HSE06 on r²SCAN geometries run on amorphous InGaZnO4 quenched at 3 K/ps, O atom (bonded to 1 Ga and 2 Zn; to 1 In, 1 Ga and 2 Zn without the defect; 3.56 Å from the defect) at interstitial H (charge -1; as a hydroxyl; nearest metals In at 2.5 Å, In at 2.5 Å, In at 2.7 Å, Zn at 2.8 Å and Zn at 2.8 Å) (remark: such values missed their lab check; a learned potential made the glass; it may ionize in a larger cell; metals trap two of the electrons, and in HSE06 such forms are almost never as stable as charge +1; includes a lasting rearrangement of the glass) finished: quadrupole coupling C_Q of ¹⁷O = -6.19 MHz